Computed values

r2SCAN+rVV10 predicts that TcC3O3Cl in I-43m, cubic has a mean phonon frequency (Tc) of 236 cm-1, a mean phonon frequency (C) of 790 cm-1, a mean phonon frequency (O) of 468 cm-1 and a mean phonon frequency (Cl) of 210 cm-1.
r2SCAN+U gives KBaMnO4 in Pnma a mean phonon frequency (K) of 114 cm-1, a mean phonon frequency (Ba) of 101 cm-1, a mean phonon frequency (Mn) of 366 cm-1 and a mean phonon frequency (O) of 381 cm-1.
r²SCAN predicts that Sr3LiSbO6 in R-3c, rhombohedral has a mean phonon frequency (Li) of 259 cm-1, a mean phonon frequency (Sr) of 147 cm-1, a mean phonon frequency (Sb) of 246 cm-1 and a mean phonon frequency (O) of 383 cm-1.
r²SCAN gives VCu3Ba2S6 in C2/c, monoclinic a mean phonon frequency (Ba) of 64 cm-1, a mean phonon frequency (Cu) of 124 cm-1, a mean phonon frequency (V) of 313 cm-1 and a mean phonon frequency (S) of 231 cm-1.
r2SCAN+rVV10 gives argentic nitrate in P21/c, monoclinic a mean phonon frequency (Ag) of 127 cm-1, a mean phonon frequency (N) of 913 cm-1 and a mean phonon frequency (O) of 484 cm-1.
r²SCAN predicts that orthorhombic potassium fluoborate has a mean phonon frequency (K) of 120 cm-1, a mean phonon frequency (B) of 911 cm-1 and a mean phonon frequency (F) of 342 cm-1.
r2SCAN+rVV10 gives Al2SrTe4 in P4/nbm, tetragonal a mean phonon frequency (Sr) of 87 cm-1, a mean phonon frequency (Al) of 279 cm-1 and a mean phonon frequency (Te) of 99 cm-1.
r²SCAN predicts that Co2Na5S4Br in I4mm, tetragonal has a mean phonon frequency (Na) of 156 cm-1, a mean phonon frequency (Co) of 171 cm-1, a mean phonon frequency (S) of 222 cm-1 and a mean phonon frequency (Br) of 76 cm-1.
r2SCAN+U predicts that MoBaF6 in P-1, triclinic has a mean phonon frequency (Ba) of 90 cm-1, a mean phonon frequency (Mo) of 257 cm-1 and a mean phonon frequency (F) of 286 cm-1.
r²SCAN predicts that Rh3ScC in Pm-3m, cubic has a mean phonon frequency of 226 cm-1, a Debye temperature of the mean phonon frequency of 434 K, a widest phonon gap of 40 cm-1, a zero point energy of 42.0 meV/atom and an isochoric specific heat at 298 K of 0.301 J/(g K).
r2SCAN+U gives iron(III) oxyfluoride in Pnma, orthorhombic a mean phonon frequency (Fe) of 260 cm-1, a mean phonon frequency (O) of 458 cm-1 and a mean phonon frequency (F) of 296 cm-1.
r²SCAN predicts that FeSbTe in P21/c has a mean phonon frequency (Fe) of 222 cm-1, a mean phonon frequency (Sb) of 131 cm-1 and a mean phonon frequency (Te) of 134 cm-1.